| crystal | symmetry | system | theory | remark | result |
|---|---|---|---|---|---|
| Cs2TiF2Br2Cl2 | Fmmm, No. 69 | - | r2SCAN | - | V/N 30.5 Å3/atom |
| Rh5Fe | P4/mmm, No. 123 | under 5 GPa | rMS-RPBEl | not the ground state | density of states within about 0.2 eV of the Fermi energy 1.150 states/eV per atom; spin polarization near the Fermi level 2.73 %; maximum site-projected spin moment 2.712 μ_B |
| AgTlVF6 | F-43m, No. 216 | -4.5% biaxial strain in (111), no Poisson relaxation | r2SCAN | doubtful: the run may have ended in a false, metastable or unconverged electronic or spin state | density of states within about 0.2 eV of the Fermi energy 0.911 states/eV per atom; strain-induced change in total energy 28.21 meV/atom |
| V2Cr2Al5 | Immm | +1% biaxial strain in the (001) plane | PET-OMat-S (machine-learned potential) | - | V/N 14.3 Å3/atom |